PBE+D3(BJ) run on hexagonal copper(II) selenide finished: DOS near E_F (about ±0.4 eV) = 0.338 states/eV per atom
PBE+D3(BJ) run on HgSn2Zn3O6 in Pmm2, at 6 GPa (remark: doubtful) finished: DOS near E_F (about ±0.4 eV) = 0.094 states/eV per atom
PBE run on SnGeSi in Pmm2, -0.75% axial strain in the [001] direction finished: DOS near E_F (about ±0.4 eV) = 0.089 states/eV per atom
PBE run on Sc2Pt3Si2 in Pbam, biaxially strained by +2.25% in the (010) plane finished: DOS near E_F (about ±0.4 eV) = 0.281 states/eV per atom, E(ε) − E(0) = 14.72 meV/atom, average in-plane stress (σ_xx + σ_yy)/2 (tensile > 0) = 6.088 GPa
GFN1-xTB (tight binding) run on NbWMo2S8 in Cm, at p = 6 GPa finished: DOS near E_F (about ±0.4 eV) = 0.311 states/eV per atom
PBE run on ordered Hf0.5Ti0.5VSi4 in Cm finished: DOS near E_F (about ±0.4 eV) = 0.466 states/eV per atom
r2SCAN run on Ag2ZnSiH8 in P3m1 finished: DOS near E_F (about ±0.4 eV) = 0.131 states/eV per atom
PBEsol run on VCo6Ge3Si3 in P6mm finished: DOS near E_F (about ±0.4 eV) = 0.758 states/eV per atom, spin polarization near the Fermi level = 2.06 %, maximum atom-resolved spin moment = 0.572 Bohr magnetons
WC run on fcc gold finished: DOS near E_F (about ±0.4 eV) = 0.273 states/eV per atom
LDA run on Mo2Cr2CN3 in P-3m1 finished: DOS near E_F (about ±0.4 eV) = 0.522 states/eV per atom
rVV10 run on nickel digermanide in Cmce, +2% biaxial strain in (001), no Poisson relaxation finished: DOS near E_F (about ±0.4 eV) = 0.391 states/eV per atom
PBE+D3(BJ) run on Ga7AlN3As5 in Cm finished: DOS near E_F (about ±0.4 eV) = 0.108 states/eV per atom
PBE run on TiS in Cmcm finished: DOS near E_F (about ±0.4 eV) = 0.622 states/eV per atom
rev-vdW-DF2 run on TaSnPt2Te8 in P2/m, biaxially strained by +0.75% in the (001) plane finished: DOS near E_F (about ±0.4 eV) = 0.571 states/eV per atom, E(ε) − E(0) = 0.596 meV/atom, average in-plane stress (σ_xx + σ_yy)/2 (tensile > 0) = 0.488 GPa
PBE+D3(BJ) run on Zr2Sn3Se10 in C2/m (remark: doubtful) finished: DOS near E_F (about ±0.4 eV) = 0.233 states/eV per atom
LDA run on pyrite copper disulfide, -3% axial strain in the [111] direction finished: DOS near E_F (about ±0.4 eV) = 0.494 states/eV per atom
PBE run on Zr2Ni2ZnGe in Amm2 finished: DOS near E_F (about ±0.4 eV) = 0.979 states/eV per atom, spin polarization near the Fermi level = 8.31 %, maximum atom-resolved spin moment = 0.327 Bohr magnetons
LDA run on ordered Ta2.5Nb0.5VC4 in P2/m, +1.5% axial strain in the [100] direction finished: DOS near E_F (about ±0.4 eV) = 0.395 states/eV per atom
optB86b-vdW run on RhCo in R-3m finished: DOS near E_F (about ±0.4 eV) = 1.483 states/eV per atom, maximum atom-resolved spin moment = 1.686 Bohr magnetons
PBEsol run on WTi3O8 in P2/m (remark: doubtful) finished: DOS near E_F (about ±0.4 eV) = 0.401 states/eV per atom
PBEsol run on NiPt6Ga in P4/mmm finished: DOS near E_F (about ±0.4 eV) = 1.118 states/eV per atom
LDA run on Sn5Si7 in Cm, biaxially strained by +2% in the (001) plane finished: DOS near E_F (about ±0.4 eV) = 0.095 states/eV per atom
vdW-DF-C09 run on Ta5MoN6 in P-6m2, -1.2% biaxial strain in the (0001) plane finished: DOS near E_F (about ±0.4 eV) = 0.181 states/eV per atom, E(ε) − E(0) = 7.636 meV/atom, average in-plane stress (σ_xx + σ_yy)/2 (tensile > 0) = -9.664 GPa
PBEsol run on ordered Ta0.5Nb0.5ZrO4 in P-4m2, at p = 7.5 GPa (remark: doubtful) finished: DOS near E_F (about ±0.4 eV) = 0.524 states/eV per atom